Calculated properties

With PBEsol on HSE06 geometries, we obtain for the C-Ta pair (C(O)–Ta(Hf)) in o-hafnium(IV) oxide in Pca21, No. 29 (charge 0, spin 1/2, on the O site with 3 Hf at a mean 2.10 Å, about C1 symmetry, nucleus: Hf with 6 O at 2.04 to 2.27 Å and 1 C at 2.24 Å, 2.24 Å from the atom with the most spin) (remark: hardly checked against measurements for such a metal; this charge is never the stable one; the electron may be partly the host's own; the isotropic part lacks core polarization) a Hf-177 isotropic HFCC of -8.21 MHz and a ¹⁷⁷Hf dipolar HFC A_dip (A∥ = A_iso + 2A_dip) of 0.92 MHz. Calculations on the W-Y pair (W(Hf)–Y(Zr)) in hafnium zirconate in Pc, No. 7 (polar orthorhombic phase, Hf and Zr in alternate (001) planes, charge -1, spin 1, about C1 symmetry, nucleus: Hf with 7 O at 2.05 to 2.24 Å, 3.52 Å from the atom with the most spin) with DD-PBE0 on HSE06 geometries (remark: hardly checked against measurements for such a metal; the isotropic part lacks core polarization) yield a Hf-177 isotropic HFCC of 5.59 MHz and a ¹⁷⁷Hf dipolar HFC A_dip (A∥ = A_iso + 2A_dip) of 0.32 MHz.